Calculated properties

1. tetragonal Ca₄LaS₅ (calcium lanthanum sulfide) (No. 139): r2SCAN unscreened plasma energy of free electrons 2.51 eV, least unscreened plasma energy over polarisations 0.72 eV, lowest plasmon 1.32 eV, interband onset 3.70 eV, width of clear window above plasmon 2.38 eV, sunlight absorbed by an opaque piece 73 %
2. orthorhombic YPt₃O₆ (yttrium platinum oxide) (No. 65): r2SCAN unscreened plasma energy of free electrons 2.14 eV, least unscreened plasma energy over polarisations 0.95 eV, lowest plasmon 0.91 eV, width of clear window above plasmon 0.02 eV, sunlight absorbed by an opaque piece 69 %, daylight through a 10 nm film 52 %
3. orthorhombic Y-Pd-Zn compound YPdZn₂ (No. 63): r2SCAN unscreened plasma energy of free electrons 4.57 eV, least unscreened plasma energy over polarisations 3.53 eV, lowest plasmon 4.79 eV, width of clear window above plasmon 0.00 eV, plasmonic quality −ε1/ε2 at 633 nm 0.66, sunlight absorbed by an opaque piece 34 %
4. CoPd3 (P4/mmm): r2SCAN unscreened plasma energy of free electrons 6.56 eV, least unscreened plasma energy over polarisations 5.54 eV, lowest plasmon 7.95 eV, plasmonic quality −ε1/ε2 at 633 nm 0.77, sunlight absorbed by an opaque piece 27 %, daylight through a 10 nm film 21 %
5. hexagonal Sc-Cu-In compound Sc₃Cu₂In₃ (No. 189): r2SCAN unscreened plasma energy of free electrons 4.13 eV, least unscreened plasma energy over polarisations 3.17 eV, lowest plasmon 12.90 eV, plasmonic quality −ε1/ε2 at 633 nm 0.13, sunlight absorbed by an opaque piece 41 %, daylight through a 10 nm film 28 %
6. orthorhombic Cu-Pd-Sn compound Cu₂PdSn (No. 59): r2SCAN unscreened plasma energy of free electrons 7.09 eV, least unscreened plasma energy over polarisations 6.32 eV, lowest plasmon 14.09 eV, plasmonic quality −ε1/ε2 at 633 nm 1.3, sunlight absorbed by an opaque piece 30 %, daylight through a 10 nm film 50 %
7. trigonal V₆C₂N (No. 162): r2SCAN unscreened plasma energy of free electrons 3.29 eV, least unscreened plasma energy over polarisations 2.89 eV, lowest plasmon 13.56 eV, sunlight absorbed by an opaque piece 41 %, daylight through a 10 nm film 16 %, width of hyperbolic range 0.00 eV
8. cubic Ru-Zr-Al compound Ru₂ZrAl (No. 225): r2SCAN unscreened plasma energy of free electrons 4.78 eV, lowest plasmon 15.70 eV, sunlight absorbed by an opaque piece 48 %, daylight through a 10 nm film 22 %, mean interband ε2 from 800 to 2500 nm 18